Simulation summary

crystal, space group, system, functional, remark, result
BaNiO4Sr2, C2/c, -, HSE06 hybrid DFT, -, shortest Sr–neighbor distance in the first coordination shell 2.587 Å; d_max from Sr to its first coordination shell 2.769 Å
strontium metavanadate, C2/m, (010) in-plane biaxial strain of +2.4%, r2SCAN meta-GGA, doubtful: two programs disagree under PBEsol, shortest Sr–neighbor distance in the first coordination shell 2.462 Å; out-of-plane strain normal to (010) -0.431 %